Computed values

PBEsol run on BiSbTe3, two-dimensional crystal, +2% uniaxial strain along the shortest lattice vector finished: transverse strain in the plane = -0.541 %
HSE06 run on TiSn3Se8, sheet, -0.75% uniaxial strain in its plane, at right angles to a shortest lattice vector finished: transverse strain in the plane = 0.173 %